DFT results

[PBE] tetragonal ordered TiGa0.5Al0.5 in No. 123, +4.5% uniaxial strain along [110], other dimensions held: mean nearest-neighbour distance = 2.816 Å, shortest Ti nearest-neighbour distance = 2.802 Å, longest center-to-vertex distance in the Ti coordination polyhedron = 2.919 Å
[LDA] Y3In3AlGaN8 in Cm, +2.4% uniaxial strain along [001], other dimensions held: mean nearest-neighbour distance = 2.221 Å, shortest Al nearest-neighbour distance = 2.005 Å, longest center-to-vertex distance in the Al coordination polyhedron = 2.618 Å
[PBE] η-Cu2In: mean nearest-neighbour distance = 2.609 Å, cell length a = 4.460 Å, c-axis lattice parameter = 5.353 Å, mean first-shell distance ⟨R⟩ for the Cu site = 2.827 Å; vs observed: a = 4.27, c = 5.24 Å (NiAs type, composition may deviate from nominal)
[PBEsol] Cr2OSe in R-3m, on the lattice of Mn2OSe: mean nearest-neighbour distance = 2.304 Å, average distance from the Cr site to its 3 nearest neighbors = 2.235 Å
[rev-vdW-DF2] CrPCl in P3m1, on the lattice of CrAsCl: mean nearest-neighbour distance = 2.333 Å, average distance from the P site to its 3 nearest neighbors = 2.242 Å
[r2SCAN+D3(BJ)] monoclinic HfS2Se2W in No. 6, on the lattice of WMoS2Se2: mean nearest-neighbour distance = 2.463 Å, average distance from the Hf site to its 6 nearest neighbors = 2.549 Å
[PBEsol] AsBiSeTe2, two-dimensional crystal: mean nearest-neighbour distance = 2.837 Å, out-of-plane distance between the outermost atoms = 6.996 Å, cell length a = 4.084 Å, cell length b = 7.180 Å, average distance from the As site to its 6 nearest neighbors = 2.861 Å
[PBEsol] tetragonal CGe2Si in No. 115, +1.5% uniaxial strain along [100], other dimensions held: mean nearest-neighbour distance = 2.155 Å, shortest Ge nearest-neighbour distance = 2.090 Å, longest center-to-vertex distance in the Ge coordination polyhedron = 2.340 Å
[r2SCAN+D3(BJ)] cubic dimercury dichloride in No. 225: mean nearest-neighbour distance = 2.951 Å, cell length a = 5.902 Å, shortest interatomic distance involving Hg = 2.951 Å
[PBE] Cu2Ga2SSe3, two-dimensional crystal: mean nearest-neighbour distance = 2.377 Å, out-of-plane distance between the outermost atoms = 3.489 Å, cell length a = 3.759 Å, cell length b = 6.998 Å, average distance from the Cu site to its 4 nearest neighbors = 2.403 Å
[PBE] GeSSe, two-dimensional crystal, +1.5% biaxial strain in its plane: mean nearest-neighbour distance = 2.511 Å, out-of-plane distance between the outermost atoms = 2.882 Å, shortest Ge nearest-neighbour distance = 2.483 Å, longest center-to-vertex distance in the Ge coordination polyhedron = 2.565 Å
[PBE+D3(BJ)] W3VS8 in P-6m2, -2.25% biaxial strain in the (0001) plane, other dimensions held: mean nearest-neighbour distance = 2.375 Å, shortest V nearest-neighbour distance = 2.324 Å, longest center-to-vertex distance in the V coordination polyhedron = 2.324 Å